Simulation summary

diamond cubic Si (Fd-3m), Pt on a lattice site neighboring Al on a lattice site (Pt_Si–Al_Si), charge state 0, total spin 1/2, approximate point group C1 / r2SCAN on HSE06 geometries / net unpaired spin on all aluminum atoms combined 0.02 electrons / net unpaired spin on all platinum atoms combined 0.18 electrons / net unpaired spin on all silicon atoms combined 0.80 electrons
amorphous SiO2 with 4.1 OH per 100 Å² of surface, Mo(CO)6 adsorbed on a full inhibitor layer of 1,2,4-triazole (bound by triazole + OH* → C2H2N3* + H2O; 3.4 per nm²), simulation cell cross-section 1.45 nm² / transition-state theory on HSE06-D3(BJ)//r2SCAN+rVV10 (remark: not checked against measurements; one patch of a glass that a learned potential made; the slab has a lower form; with estimated vibrations) / Arrhenius activation energy of molecular desorption at 250 °C 0.51 eV / log10 of the molecular desorption rate constant in s⁻¹ at 150 °C 10.3 / log10 of the molecular desorption rate constant in s⁻¹ at 250 °C 11.5 / log10 of the molecular desorption rate constant in s⁻¹ at 350 °C 12.2